amorphous mixed oxide of indium, gallium and zinc in the atomic proportions 1:2:1, O atom (bonded to 2 In and 1 Ga at 1.85 to 2.09 Å), defect-free, quenched sample 5 by LAK on r2SCAN geometries (remark: such values missed their lab check; a learned potential made the glass) → quadrupole coupling C_Q of ¹⁷O 3.90 MHz
a-Ga-Zn-O (cation ratio Ga:Zn = 1:1), O atom (bonded to 2 Ga and 1 Zn at 1.81 to 1.94 Å), defect-free, quenched sample 8 by LAK on r2SCAN geometries (remark: such values missed their lab check; a learned potential made the glass) → quadrupole coupling C_Q of ¹⁷O 3.91 MHz
a-In-Ga-O (cation ratio In:Ga = 1:1), O atom (bonded to 2 In and 1 Ga; to 1 In and 2 Ga without the defect; 1.95 Å from the defect) at an O vacancy (charge +2; the missing O was bonded to 4 In; nearest metals In at 2.1 Å, In at 2.2 Å, In at 2.2 Å, In at 2.2 Å and Ga at 3.4 Å) by HSE06 on r2SCAN geometries (remark: such values missed their lab check; a learned potential made the glass) → quadrupole coupling C_Q of ¹⁷O 5.19 MHz
In2O3 (amorphous), O atom (bonded to 4 In; 3.67 Å from the defect) at interstitial H (charge +1; as a hydroxyl; nearest metals In at 2.6 Å, In at 2.6 Å, In at 2.6 Å, In at 2.7 Å and In at 2.8 Å) by LAK on r2SCAN geometries (remark: such values missed their lab check; a learned potential made the glass) → quadrupole coupling C_Q of ¹⁷O -1.68 MHz
amorphous Ga-Zn oxide (Ga:Zn = 2:1), O atom (bonded to 2 Ga and 1 Zn; 2.54 Å from the defect) at interstitial H (charge -1; as a hydroxyl; nearest metals Ga at 2.3 Å, Zn at 2.4 Å, Ga at 2.5 Å, Ga at 2.5 Å and Zn at 2.7 Å) by LAK on r2SCAN geometries (remark: such values missed their lab check; a learned potential made the glass; metals trap two of the electrons; includes a lasting rearrangement of the glass) → quadrupole coupling C_Q of ¹⁷O 4.93 MHz
amorphous In-Ga oxide (In:Ga = 1:5), O atom (bonded to 1 In and 2 Ga; 3.90 Å from the defect) at an O vacancy with one H 4.1 Å away (charge +1; as H on metal; the missing O was bonded to 3 Ga; the metals nearest to the vacant site are Ga at 2.2 Å, Ga at 2.6 Å, Ga at 2.9 Å, Ga at 3.1 Å and Ga at 3.1 Å) by LAK on r2SCAN geometries (remark: such values missed their lab check; a learned potential made the glass) → quadrupole coupling C_Q of ¹⁷O 5.94 MHz
amorphous In-Ga-Zn oxide (In:Ga:Zn = 4:1:1), O atom (bonded to 4 In at 2.09 to 2.41 Å), defect-free, quenched sample 6 by LAK on r2SCAN geometries (remark: such values missed their lab check; a learned potential made the glass) → quadrupole coupling C_Q of ¹⁷O -2.13 MHz
amorphous mixed oxide of indium, gallium and zinc in the atomic proportions 2:3:1, O atom (bonded to 2 In and 1 Ga; 3.26 Å from the defect) at an O vacancy (charge +2; the missing O was bonded to 2 In and 2 Ga; nearest metals Ga at 2.2 Å, In at 2.4 Å, In at 2.5 Å, Ga at 3.0 Å and Ga at 3.3 Å) by r2SCAN (remark: such values missed their lab check; a learned potential made the glass) → quadrupole coupling C_Q of ¹⁷O 4.86 MHz, field-gradient asymmetry η 0.62
amorphous In-Ga-Zn oxide (In:Ga:Zn = 3:1:2), O atom (bonded to 2 In and 1 Zn; 3.38 Å from the defect) at interstitial H (charge -1; as a hydroxyl; nearest metals Ga at 2.6 Å, In at 2.7 Å, In at 2.7 Å, Zn at 2.8 Å and Zn at 2.8 Å) by HSE06 on r2SCAN geometries (remark: such values missed their lab check; a learned potential made the glass; metals trap two of the electrons, and in HSE06 such forms are almost never as stable as charge +1; includes a lasting rearrangement of the glass) → quadrupole coupling C_Q of ¹⁷O 5.13 MHz
a-In-Ga-O (cation ratio In:Ga = 1:2), O atom (bonded to 1 In and 2 Ga at 1.84 to 2.09 Å), defect-free, quenched sample 4 by r2SCAN with semicore states (remark: such values missed their lab check; a learned potential made the glass) → quadrupole coupling C_Q of ¹⁷O 4.87 MHz
amorphous In-Ga oxide (In:Ga = 2:1), O atom (bonded to 3 In and 1 Ga at 1.82 to 2.40 Å), defect-free, quenched sample 3 by LAK on r2SCAN geometries (remark: such values missed their lab check; a learned potential made the glass) → quadrupole coupling C_Q of ¹⁷O -1.41 MHz
amorphous mixed oxide of indium, gallium and zinc in the atomic proportions 2:1:2, O atom (bonded to 3 In and 1 Ga; 2.49 Å from the defect) at an O vacancy (charge 0; the missing O was bonded to 2 In and 1 Ga; nearest metals In at 1.5 Å, In at 2.0 Å, Ga at 2.1 Å, Ga at 3.2 Å and Zn at 3.4 Å) by LAK on r2SCAN geometries (remark: such values missed their lab check; a learned potential made the glass) → quadrupole coupling C_Q of ¹⁷O -2.54 MHz